First-principles data

Compound & Space group & Method & Fröhlich coupling constant for electrons & Binding energy of the large electron polaron [meV] & Phonon-renormalised electron mass (Fröhlich polaron) [m₀] & Hole Fröhlich coupling constant α & High-frequency relative permittivity used in polaron modelling & Static dielectric constant used in the polaron calculation \\
\hline
NaTeF5 & Cm & DFT-r2SCAN & 4.80 & 217.0 & 3.197 & 12.43 & 2.13 & 4.9 \\